We ran GGA-PBEsol on Zn2MgSeTe2 (space group Imm2, #44) and found that its formation energy is -0.64 eV/atom.
We ran rSCAN on ordered Cd0.4Mg0.6S0.4Te0.6 (space group R3m, #160) and found that its volume is 29.9 Å³/atom.